Crystal, Symmetry, System, Method, Result
Pd3TeS2, R32, -, rSCAN, DOS within ~0.4 eV of E_F 0.556 states/eV per atom
Ca2YAl9, R-3m, "neutral Al vacancy (site 1 of 3), 48-atom cell", GGA-PBEsol, DOS within ~0.4 eV of E_F 0.435 states/eV per atom
Hf5Co2Pt, Fmmm, "Cu substituting for Co, 1 in 8", GGA-PBEsol, DOS within ~0.4 eV of E_F 1.040 states/eV per atom
ZnRu15Si16, Fm-3m, -, GGA-PBEsol, DOS within ~0.4 eV of E_F 0.226 states/eV per atom
Ti2Pt2Pd, P4/mbm, "nickel dopant on a platinum site (Ni_Pt), substitution level 1/12", GGA-PBEsol, DOS within ~0.4 eV of E_F 0.724 states/eV per atom
RhNiSi2, P4mm, -, r²SCAN, DOS within ~0.4 eV of E_F 0.364 states/eV per atom
MnRh2TeO8, P2/m, -, HSE06, DOS within ~0.4 eV of E_F 0.052 states/eV per atom; spin polarization near the Fermi level 10.29 %; maximum atom-resolved spin moment 2.829 Bohr magnetons
VCrB2, Amm2, -, HSE12s, DOS within ~0.4 eV of E_F 0.325 states/eV per atom
Y2CdGe2, P4/mbm, -, HSEsol, DOS within ~0.4 eV of E_F 0.237 states/eV per atom
IrCu2Al9, P4/mmm, -, MS1, DOS within ~0.4 eV of E_F 0.331 states/eV per atom
SrIr2Ge2, I4/mmm, -, HISS, DOS within ~0.4 eV of E_F 0.201 states/eV per atom
hexagonal close-packed elemental barium, -, "neutral vacancy (V_Ba), 36-atom host supercell", r2SCAN+D3(BJ), DOS within ~0.4 eV of E_F 1.768 states/eV per atom
SnHf2MoS8, C2/m, "neutral tin on the hafnium site (Sn_Hf), 24-atom host supercell", r2SCAN-L, DOS within ~0.4 eV of E_F 0.380 states/eV per atom
VPt6Pd, P4/mmm, -, LAK, DOS within ~0.4 eV of E_F 1.009 states/eV per atom
Pd3CuO6, Cmmm, "neutral copper self-interstitial (Cu_i), 30-atom host supercell", r²SCAN, DOS within ~0.4 eV of E_F 0.306 states/eV per atom
Zr3PtN, Cmcm, -, GGA-PBEsol, DOS within ~0.4 eV of E_F 0.573 states/eV per atom